rev-vdW-DF2 gives Ru(10-15) with adsorbed Ru(C2H5)(CO) a C–O bond length in the adsorbate of 1.19 Å.
rev-vdW-DF2 gives the Al(CH3CH(CH3)O)(C2H5) adsorbate on a γ-TiAl(110) slab with a terminating Al layer a C–O bond length in the adsorbate of 1.46 Å.
rev-vdW-DF2 gives Cu(111) with adsorbed CH3C(O)NCH a C–O bond length in the adsorbate of 1.25 Å.
rev-vdW-DF2 gives Al(CH3CH(CH2)CH3)(CH3CH(CH3)O) adsorbed on Al-terminated Al3Ti(110) a C–O bond length in the adsorbate of 1.46 Å.
rev-vdW-DF2 predicts that Al(dmap)Cl2 adsorbed on Al/Ni-terminated NiAl(110) (dmap: 1-dimethylamino-2-propoxide) (remark: an adsorbate has partly split) has a C–O bond length in the adsorbate of 1.45 Å, an Al–N bond length in the adsorbate of 2.10 Å, a C–N bond length in the adsorbate of 1.49 Å and a longest Al-Cl bond length in the adsorbate of 2.68 Å.